DFT results

| crystal | case | method | remark | Gibbs free energy of association of the separated reactants into the reactant complex at 25 °C [kJ/mol] | Gibbs energy of the transition state relative to the separated reactants (Ge-O forms, H-O forms, Ge-H breaks and O-Cl breaks, 25 °C) [kJ/mol] | free energy of the product complex with respect to the isolated reactants at 25 °C [kJ/mol] |
|---|---|---|---|---|---|---|
| oxidation of the Ge–H bond in the Ge cluster model GeH(GeH3)2-H by HOCl in aqueous solution | single-step oxidation in 1 M etchant, 3 extra water molecules treated explicitly | ωB97M-V/C-PCM//B3LYP-D4 | this method missed its lab check | 46.3 | 139.3 | -293.9 |